DFT results

## gaseous dicobalt hexacarbonyl tert-butylacetylene (CCTBA), C atom (bonded to 4 C), free gas-phase molecule
PBEsol ΔSCF on r2SCAN+rVV10 geometries results
vacuum-referenced C 1s core-level binding energy calibrated against one experimental peak: 291.31 eV
C 1s chemical shift referenced to the carbon atom bonded to 4 H in the free CH4 molecule: 0.47 eV